Compound & Symmetry & Theory & Direct absorption onset at α = 1 μm⁻¹ [eV] & Computed absorption onset energy minus bandgap [eV] & Direct absorption onset at α = 10 μm⁻¹ [eV] & Direct-transition absorption coefficient α(589 nm) [per μm] & Ideal PCE at 0.5 μm absorber thickness (direct transitions only) [%] \\
\hline
TcNa$_{2}$F$_{7}$ & C2/c, monoclinic & r2SCAN shifted to the HSE06 gap & 3.96 & 0.07 & 6.31 & 0.00 & 0.0 \\
Be$_{2}$Cm$_{2}$GeO$_{7}$ & P-42$_{1}$m, tetragonal & r2SCAN shifted to the HSE06 gap & 5.70 & 0.48 & 5.96 & 0.00 & 0.0 \\
Gd$_{2}$H$_{2}$ICl$_{3}$ & P3m1, trigonal & r2SCAN+rVV10 shifted to the HSE06 gap & 4.44 & 0.38 & 5.36 & 0.00 & 0.0 \\
C24H20BRb & I-42m & r2SCAN+rVV10 shifted to the HSE06 gap & 4.79 & 0.06 & 4.81 & 0.00 & 0.0 \\
Na2BaPa2O7 & I4/mmm & r2SCAN shifted to the HSE06 gap & 5.48 & 0.36 & 5.91 & 0.00 & 0.0 \\
C$_{13}$H$_{18}$O$_{6}$ & C2, monoclinic & r2SCAN+rVV10 shifted to the HSE06 gap & 4.67 & 0.01 & 5.02 & 0.00 & 0.0 \\
sodium hexahydroxostannate & R-3, rhombohedral & r2SCAN+rVV10 shifted to the HSE06 gap & 5.62 & 0.17 & 6.40 & 0.00 & 0.0 \\
dibarium ferrite & Imma, orthorhombic & r2SCAN+U shifted to the HSE06 gap & 3.52 & 0.35 & 3.79 & 0.00 & 1.3 \\
GdRb$_{5}$O$_{4}$ & Pmmn, orthorhombic & r2SCAN+rVV10 shifted to the HSE06 gap & 3.99 & 0.95 & 4.59 & 0.00 & 0.4 \\
RbH$_{3}$Se$_{2}$O$_{6}$ & P2$_{1}$2$_{1}$2$_{1}$, orthorhombic & r2SCAN shifted to the HSE06 gap & 5.71 & 0.08 & 5.75 & 0.00 & 0.0 \\
CoCdKCl$_{5}$ & C2/c, monoclinic & r2SCAN+U+rVV10 shifted to the HSE06 gap & 4.71 & 0.16 & 4.79 & 0.00 & 0.0 \\
U$_{2}$AcRb$_{3}$O$_{9}$ & P-3m1, trigonal & r2SCAN shifted to the HSE06 gap & 4.40 & 0.71 & 4.62 & 0.00 & 0.0 \\